Compound  Symmetry  Theory  Remark  ΔHf [eV/atom]  measured
nickel diselenide (NiSe₂)  Pa3̄  PET-OMat-S (machine-learned potential)  doubtful: it includes the strain energy of another functional's geometry  -0.2  formation enthalpy -115.5 kJ/mol (298.15 K, direct reaction calorimetry)
CdPb₃SeTe₃  Cm  PET-OMat-S (machine-learned potential)  -  -0.4  -